Computed values

| Compound | System | Theory | Change in zero-point energy from the adsorbed initial state to the transition state [eV] | ZPE correction to the TS energy (relative to separated reactants) [eV] | Zero-point correction to the adsorption energy of the unreacted molecule [eV] | Vibrational zero-point energy of the separated products relative to the separated reactants [eV] |
|---|---|---|---|---|---|---|
| α-cristobalite SiO2(101) with a single-silanol surface concentration of 4.9 × 10¹⁴ cm⁻² | reaction O-H* + SnI4 → O-SnI3* + HI (first ligand exchange), 1.63 nm² cell | r2SCAN+rVV10 | -0.08 | -0.08 | 0.01 | -0.15 |